Within r2SCAN ΔSCF on r2SCAN+rVV10 geometries, an S atom (bonded to 3 Ru of the surface) of reacted COS (split into CO (on Ru) and S (on Ru)) on uncovered (0001) face of ruthenium (θ = 0.99 nm⁻²) (remark: not checked against measurements; other products may be lower) is found to have a S 2p3/2 BE shift (after adding the work function of the surface without adsorbates, reference: S attached to C in COS vapor) of -4.15 eV, a S 2p3/2 BE shift, initial-state part (adsorbate-free surface WF added, reference: S bonded to C in gas-phase COS) of 0.19 eV and a final-state component ΔE_final of the S 2p3/2 shift from S bonded to C in COS gas, after addition of the work function of the surface without adsorbate of -4.34 eV.